DFT results

| Crystal | Space group | Case | Theory | Result |
|---|---|---|---|---|
| Zn4BeO5 | I-4 | - | r²SCAN | ρ 5.50 g/cc; formation energy with respect to competing phases 33 meV/atom; cohesive energy (E_coh) 4.26 eV per atom |
| ScTiN2 | R-3m | spin-orbit: if heavy | r²SCAN | ρel-ph (T = 300 K, lowest-resistivity direction) 14.61 μΩ·cm; electrical resistivity anisotropy ratio (max/min) 1.07; ρph(77 K) from Ziman's formula (r2SCAN, with any SOC correction) 0.74 μΩ·cm; phonon-limited TCR at 300 K (r2SCAN, including any SOC correction) 0.489 % per K; Drude relaxation time at 300 K (r2SCAN, with any spin-orbit correction) 9.7 fs; r²SCAN intraband plasma frequency with spin-orbit coupling correction, if any 5.74 eV |
| RbLuYSbO6 | C2 | - | r²SCAN | atomic volume 16.4 A^3/atom |
| Mo2SiSe2S4 | P-3m1 | temperature: 300 | Boltzmann equation in r2SCAN+rVV10 | ⟨κ_latt⟩ at 300 K (r2SCAN, plus dispersion for layers and chains) 37.1 W/mK; lowest principal lattice thermal conductivity at 300 K from the phonon Boltzmann equation with r2SCAN force constants 1.06 W/mK; max-to-min anisotropy ratio of the phonon thermal conductivity at 300 K from r²SCAN BTE calculations 51.99; average frequency-normalised phonon linewidth at 300 K (Boltzmann transport, r2SCAN) 0.40 %; coherence fraction κC/(κP + κC) at 300 K from r2SCAN BTE calculations 0.00 % |